{"compound": "LaMg4Cu2", "space_group": "Cmmm", "method": "r²SCAN", "product of resistivity and electron mean free path along the least favourable axis [×10⁻¹⁶ Ω m²]": 15.9}
{"compound": "FePd4Cu4", "space_group": "I4/mmm", "method": "r²SCAN", "product of resistivity and electron mean free path along the least favourable axis [×10⁻¹⁶ Ω m²]": 12.5, "charge-current spin polarization Pj [%]": 52}
{"compound": "Nb10Si3B3", "space_group": "Fmm2", "method": "r²SCAN", "product of resistivity and electron mean free path along the least favourable axis [×10⁻¹⁶ Ω m²]": 32.1}
{"compound": "CaLaMn2O6", "space_group": "P2_1/m", "method": "r2SCAN+U", "product of resistivity and electron mean free path along the least favourable axis [×10⁻¹⁶ Ω m²]": 36.8, "charge-current spin polarization Pj [%]": 100}
{"compound": "Y2Pt3CuSi4", "space_group": "P-4m2", "method": "r²SCAN", "product of resistivity and electron mean free path along the least favourable axis [×10⁻¹⁶ Ω m²]": 19.8}
{"compound": "Fe3Pd6Pt", "space_group": "P2_1/m", "method": "r²SCAN", "product of resistivity and electron mean free path along the least favourable axis [×10⁻¹⁶ Ω m²]": 21.2, "charge-current spin polarization Pj [%]": 80}
{"compound": "Cu3Zn2Al8", "space_group": "Cmmm", "method": "r²SCAN", "product of resistivity and electron mean free path along the least favourable axis [×10⁻¹⁶ Ω m²]": 15.1}
{"compound": "ScHf3Mn8", "space_group": "Cm", "method": "r²SCAN", "product of resistivity and electron mean free path along the least favourable axis [×10⁻¹⁶ Ω m²]": 31.7, "charge-current spin polarization Pj [%]": 29}
{"compound": "TaVGeC", "space_group": "P-6m2", "method": "r²SCAN", "product of resistivity and electron mean free path along the least favourable axis [×10⁻¹⁶ Ω m²]": 19.9}
{"compound": "Ca4Al3Sn", "space_group": "Pmm2", "method": "r²SCAN", "product of resistivity and electron mean free path along the least favourable axis [×10⁻¹⁶ Ω m²]": 56.8}
{"compound": "Ti2NiRh2CuAl2", "space_group": "P-4m2", "method": "r²SCAN", "product of resistivity and electron mean free path along the least favourable axis [×10⁻¹⁶ Ω m²]": 24.7}
{"compound": "MnAu6Zn2", "space_group": "C2/m", "method": "r²SCAN", "product of resistivity and electron mean free path along the least favourable axis [×10⁻¹⁶ Ω m²]": 19.4}
{"compound": "Al5Si", "space_group": "P-62m", "method": "r²SCAN", "product of resistivity and electron mean free path along the least favourable axis [×10⁻¹⁶ Ω m²]": 5.84}
{"compound": "BaBi2", "space_group": "P21/m", "method": "r2SCAN+rVV10", "product of resistivity and electron mean free path along the least favourable axis [×10⁻¹⁶ Ω m²]": 274}
{"compound": "Sr3Rh4Ga2", "space_group": "C2/m", "method": "r²SCAN", "product of resistivity and electron mean free path along the least favourable axis [×10⁻¹⁶ Ω m²]": 45.7}
{"compound": "LaMnCuSi2", "space_group": "I-4m2", "method": "r²SCAN", "product of resistivity and electron mean free path along the least favourable axis [×10⁻¹⁶ Ω m²]": 21.1, "charge-current spin polarization Pj [%]": 48}